DFT results

Calculations on Ti6InBi [Pm-3] with DFT (r2SCAN) yield an average DOS within approximately ±0.4 eV of the Fermi level of 1.417 states/eV per atom. With OFR2, we obtain for LaGaAl3 [I4mm] an average DOS within approximately ±0.4 eV of the Fermi level of 0.464 states/eV per atom.